Computed values

We ran r2SCAN on Cu2YKO4 (P4/mmm, #123) and found that its electron density of states mass is 2.3 m_e, its effective density of conduction states at 300 K is 8.5e+19 per cm³, its distance to the next conduction band of its spin is 0.00 eV, its hole mass is 0.49 m_e, its hole density of states mass is 4.1 m_e and its effective density of valence states at 300 K is 2.1e+20 per cm³.

We ran r2SCAN on Ru2Sc2Si2C (C2/m, #12) and found that its volume is 15.2 Å³/atom.

We ran r2SCAN on ZnIrNiHf (I-4m2, #119) and found that its unscreened plasma energy of free electrons is 4.95 eV, its least unscreened plasma energy over polarisations is 2.63 eV, its lowest plasmon is 16.60 eV, its plasmonic quality −ε1/ε2 at 633 nm is 0.09, its sunlight absorbed by an opaque piece is 41 % and its daylight through a 10 nm film is 26 %.

We ran r2SCAN on SrCa3Au (Cm) and found that its elastic constant (C44) is 15.6 GPa, its elastic constant (C55) is 5.1 GPa, its elastic constant (C66) is 13.3 GPa, its elastic constant (C15) is -1.4 GPa, its elastic constant (C25) is 0.9 GPa and its elastic constant (C35) is -1.6 GPa.

We ran HSE06 on Bi2RhCa3 (Pnma, #62) and found that its calculated band gap with spin-orbit coupling is 0.00 eV.

When Ba4In3Ge (Pmm2) is calculated with r2SCAN (remark: metallic, and in good metals electrons carry most of the heat), the bulk over shear modulus is 1.76, the longitudinal sound speed is 2.97 km/s, the transverse sound speed is 1.69 km/s, the mean sound speed is 1.88 km/s, the Debye temperature is 164 K and the minimum lattice thermal conductivity is 0.30 W/(m K).

We ran r2SCAN on Ba4CaTi5O15 (P4/mmm) and found that its field gradient Vzz (Ca) is -0.29 ×10²¹ V/m², its field gradient's asymmetry (Ca) is 0.00, its quadrupole coupling size (Ca) is 0.286 MHz and its highest NQR line (Ca) is 0.061 MHz.

When Fe3Ta2Hf (P4/mmm, #123) is calculated with r2SCAN, the elastic constant (C11) is 322 GPa, the elastic constant (C12) is 122 GPa, the elastic constant (C13) is 127 GPa, the elastic constant (C33) is 291 GPa, the elastic constant (C44) is 64.3 GPa and the elastic constant (C66) is 62.1 GPa.

We ran r2SCAN on Au8PdMg2 (C2/m, #12) and found that its absorption of a small sphere in water (400 to 700 nm) is 27 μm²/μm³ and its absorption of a small sphere in water (700 to 1350 nm) is 2.6 μm²/μm³.

When Hf5Ru6Ga (Immm) is calculated with r2SCAN, the wavelength (dip in reflectance) is 460 nm and the reflectance (dip in reflectance) is 46 %.

When Fe7P4 (P-6m2, #187) is calculated with r2SCAN, the elastic constant (C11) is 276 GPa, the elastic constant (C12) is 91.1 GPa, the elastic constant (C13) is 107 GPa, the elastic constant (C33) is 265 GPa and the elastic constant (C44) is 90.3 GPa.

We ran r2SCAN on Ca5Ge2As6 (Pbam, #55) and found that its energy above hull is 26 meV/atom, its cohesive energy is 3.74 eV/atom and its density is 4.17 g/cm³.